{"formula": "gaseous AsH2(NEtMe)", "case": "name: (ethylmethylamino)arsine", "xc": "binary-encounter-Bethe (BEB) theory on G0W0 levels//ωB97X-D3(BJ)", "remark": "this method missed its lab check", "maximum total electron-impact ionization cross section [Å²]": 16.3}
{"formula": "the reaction H2O* → OH* + H* on Ru(0001) precovered with 1.9 (MeCp) per nm²", "case": "1.59 nm² cell", "xc": "r2SCAN+rVV10//rev-vdW-DF2", "remark": "the same calculation in rev-vdW-DF2 missed its lab check on clean surfaces' barriers; the clean surface's cell may differ in width", "TS energy shift, covered minus clean surface, gas-referenced [eV]": -0.09}
{"formula": "Al2O3-on-GaN heterostructure with (0001) substrate orientation", "case": "Ga vacancy (charge +3; 3.4 Å into the GaN from the interface at the Ga face (0001) of GaN; nearest its centre are N at 0.6 Å, N at 1.7 Å and N at 1.7 Å) in a stack", "xc": "PBEsol on HSE06 geometries", "remark": "atoms' shifts narrowly missed their lab check; one small model of the interface; the glass has partly ordered; includes a wider rearrangement of the stack; atoms move off their sites", "change in Ga 2p binding energy on introducing the defect (initial-state model, single atom, lower in value of 2 kinds of site 3.1 Å from the defect centre) [eV]": 0.28, "defect-induced initial-state Ga 2p binding-energy shift for one atom 3.1 Å from the defect center (higher-valued of 2 site types at that distance) [eV]": 1.15, "initial-state Ga 2p XPS shift produced by the defect at a single atomic site 3.2 Å from its center [eV]": 0.21, "initial-state ΔBE of Ga 2p induced by the defect, mean of 2 atoms at 3.3 Å from the defect's centre, the 3rd most positive of 3 sorts at that distance [eV]": 0.72, "defect-induced initial-state Ga 2p binding-energy shift for one atom 3.3 Å from the defect center (2nd highest value among 3 site types at that distance) [eV]": 1.08, "initial-state Ga 2p binding-energy shift caused by the defect (mean over 2 atoms 3.3 Å from the defect's centre, the highest in value of 3 sorts there) [eV]": 1.19}
{"formula": "CH2C(CH)CH2 on η2-CuAl(001) with mixed Al/Cu termination (cell axes ordered b < c < a)", "xc": "optB88-vdW//rev-vdW-DF2", "remark": "the same calculation in rev-vdW-DF2 missed its lab check", "formation energy w.r.t. CH4(g) + H2(g) [eV]": 3.26}
{"formula": "baddeleyite-type HfO2", "case": "Br_O center, charge 0, spin 1/2, on the O site with 3 Hf at a mean 2.08 Å, about C1 symmetry, nucleus: O with 4 Hf at 2.08 to 2.29 Å, 2.08 Å from the atom with the most spin", "xc": "r2SCAN on HSE06 geometries", "nuclear quadrupole coupling constant of ¹⁷O [MHz]": -0.44, "spin density integrated over the atom's Voronoi cell [electrons]": 0.076}
{"formula": "O vacancy with added N near the interface of amorphous HfO2 on monolayer WS2", "case": "distance from interface 1 into the amorphous HfO2: 1.1 Å", "xc": "HSE06+D3(BJ)", "remark": "one site in one model; the defect moves or rebonds away from this site; a lower structure may be missing; not checked against measurements", "passivation energy relative to molecular N2, EF at mid-gap of single-layer WS2, negative when exothermic [eV]": 2.40, "passivation reaction energy (negative if exothermic) from NH3, releasing 3/2 H2 (Fermi level at mid-gap of monolayer WS2) [eV]": 3.52}
{"formula": "Ca/Zr co-doped SrTiO3 perovskite (6 Ca replacing Sr and 6 Zr replacing Ti per 8 f.u.)", "case": "1 SQS cell, unstressed, sp. gr. P1, apc ≤ bpc ≤ cpc, monodomain, 0 K, const. strain", "xc": "DFT (LDA)", "remark": "not checked against measurements; the perovskite cell's tilts and polarity may come from its cation order; the cell is polar, so this may be a frozen ferroelectric's response; omits the quantum motion that keeps real SrTiO3 non-polar", "large-signal permittivity along a over ±1 MV/cm": 71.4, "P(1 MV/cm) − P(0) along a in the stiffer sense [μC cm⁻²]": 5.38, "energy-storage density W at E = 1 MV/cm (E ∥ a, stiffer sense) [J/cm³]": 2.53, "electric-field-induced polarisation at 1 MV/cm along the softer of the ±a directions [μC cm⁻²]": 7.09, "energy storage density at 1 MV/cm along the a axis, in the softer sense [J/cm³]": 3.57}
{"formula": "Mg-doped GaSb (F-43m, 5.5×10²⁰ cm⁻³, 3.12% of Ga sites substituted)", "case": "periodically repeated neutral dopants, r2SCAN+rVV10 lattice constants of the pristine host, site symmetry -43m", "xc": "DFT-r2SCAN", "remark": "not checked against measurements", "average Mg nearest-neighbor distance [Å]": 2.719, "deviation of the magnesium position from the ideal site [Å]": 0.00, "avg. NN bond length of the replaced host atom (undoped) [Å]": 2.643}